First-principles data

DFT (PBEsol) predicts that MgScPtCu (F-43m) has a formation energy from the elements of -0.66 eV per atom.

HSE06 hybrid DFT gives CrCu3 (Fm-3m) (remark: not the ground state) a formation energy from the elements of 0.15 eV per atom.

r²SCAN+rVV10 predicts that Sn₂ZrS₃Te₃ (P3m1) has a formation energy from the elements of -0.69 eV per atom.

DFT-LDA predicts that YCd₂PO₆ (R3̄) has a formation energy from the elements of -2.33 eV per atom.

DFT-LDA predicts that Al₂In₂PAsSb₂ (Cm) has a formation energy from the elements of -0.21 eV per atom.

DFT (PBEsol) gives Lu₄O₄HF₃ (Pm) a formation energy from the elements of -3.44 eV per atom.

r2SCAN meta-GGA predicts that InGa4N2As3 (R3m) has a formation energy from the elements of -0.09 eV per atom.

HSE06 hybrid DFT gives Ti₂TaMoSi₄ (Pmm2) (remark: doubtful: it includes the strain energy of another functional's geometry) a formation energy from the elements of -0.39 eV per atom.